DFT results

r2SCAN on a learned potential's paths gives Si migration by the vacancy mechanism in β-MoSi2 in P6222 (path: the easiest that leads in all three directions) an energy barrier for 3D migration of 0.79 eV.

r2SCAN on a learned potential's paths gives Tm vacancy migration in TmPdAs in Pnma, orthorhombic (path: the easiest that leads in all three directions) an energy barrier for 3D migration of 2.14 eV.

r2SCAN on a learned potential's paths predicts that N vacancy migration in ordered Ga₀.₅Al₀.₅N in Pmc2₁, orthorhombic (ion charge: -3, path: the easiest that leads in all three directions) has an energy barrier for 3D migration of 3.06 eV.

r2SCAN on a learned potential's paths gives Ca vacancy migration in Ca₃Ga₂O₆ in I4/mmm, tetragonal (ion charge: 2, path: the easiest that leads in all three directions) an energy barrier for 3D migration of 3.09 eV.

r2SCAN on a learned potential's paths gives N vacancy migration in orthorhombic zirconium(IV) nitride (ion charge: -3, path: the easiest that leads in all three directions) an energy barrier for 3D migration of 1.87 eV.

r2SCAN on a learned potential's paths predicts that O migration by the vacancy mechanism in CaTa2O6 in Pnma (charge: -2, path: the easiest that leads in all three directions) has an energy barrier for 3D migration of 1.33 eV.

r2SCAN on a learned potential's paths predicts that Cu vacancy migration in orthorhombic Cu₃AsS₄ (ion charge: 1, path: the easiest that leads in all three directions) has an energy barrier for 3D migration of 0.86 eV.

r2SCAN on a learned potential's paths predicts that O vacancy migration in Ba₅SrO₆ in C2/m, monoclinic (ion charge: -2, path: the easiest that leads in all three directions) has an energy barrier for 3D migration of 0.99 eV.

r2SCAN on a learned potential's paths gives Zn vacancy migration in 6H-zinc(II) sulfide (ion charge: 2, path: the easiest that leads in all three directions) an energy barrier for 3D migration of 1.25 eV.

r2SCAN on a learned potential's paths gives As migration by the interstitial mechanism in TaAs in I41md (path: the easiest that leads in all three directions) an energy barrier for 3D migration of 1.59 eV.

r2SCAN on a learned potential's paths gives Gaᵢ migration in YTi₂Ga₄ in I4/mmm, tetragonal (path: the easiest that leads in all three directions) an energy barrier for 3D migration of 0.20 eV.

r2SCAN+rVV10 on a learned potential's paths predicts that Teᵢ migration in In₅Te₆ in C2/m, monoclinic (path: the easiest that leads in all three directions) has an energy barrier for 3D migration of 1.27 eV.

r2SCAN on a learned potential's paths gives B vacancy migration in WC-type ruthenium monoboride (path: the easiest that leads in all three directions) an energy barrier for 3D migration of 3.82 eV.

r2SCAN on a learned potential's paths predicts that Mn vacancy migration in Ni3Sn-type Mn₃Sn (path: the easiest that leads in all three directions) has an energy barrier for 3D migration of 1.05 eV.

r2SCAN on a learned potential's paths gives Ag vacancy migration in Ag₃(NO₃)₂(N₃) in Cmc2₁, orthorhombic (ion charge: 1, path: the easiest that leads in all three directions) an energy barrier for 3D migration of 0.85 eV.

r2SCAN on a learned potential's paths gives O migration by the vacancy mechanism in SnTa2O6 in C2/c (charge: -2, path: the easiest that leads in all three directions) an energy barrier for 3D migration of 2.00 eV.

r2SCAN on a learned potential's paths predicts that Te vacancy migration in V₃Te₄ in C2/m, monoclinic (path: the easiest that leads in all three directions) has an energy barrier for 3D migration of 1.75 eV.

r2SCAN on a learned potential's paths predicts that Y vacancy migration in Y₃TaO₇ in C222₁, orthorhombic (ion charge: 3, path: the easiest that leads in all three directions) has an energy barrier for 3D migration of 2.49 eV.

r2SCAN on a learned potential's paths predicts that Zn migration by the vacancy mechanism in ZnRuO4 in P2/c (charge: 2, path: the easiest that leads in all three directions) has an energy barrier for 3D migration of 1.99 eV.

r2SCAN on a learned potential's paths predicts that Ag vacancy migration in Ag₂GeS₃ in Cmc2₁, orthorhombic (ion charge: 1, path: the easiest that leads in all three directions) has an energy barrier for 3D migration of 0.39 eV.

r2SCAN on a learned potential's paths gives Scᵢ migration in Sc₃Co₂Si₃ in Cmcm, orthorhombic (path: the easiest that leads in all three directions) an energy barrier for 3D migration of 2.92 eV.

r2SCAN+rVV10 on a learned potential's paths gives Rb vacancy migration in RbS₃ in P2₁/c, monoclinic (ion charge: 1, path: the easiest that leads in all three directions) an energy barrier for 3D migration of 0.51 eV.

r2SCAN on a learned potential's paths gives O vacancy migration in Y₆WO₁₂ in R3̄, rhombohedral (ion charge: -2, path: the easiest that leads in all three directions) an energy barrier for 3D migration of 1.08 eV.

r2SCAN on a learned potential's paths gives Zn vacancy migration in willemite-type zinc germanate (ion charge: 2, path: the easiest that leads in all three directions) an energy barrier for 3D migration of 1.13 eV.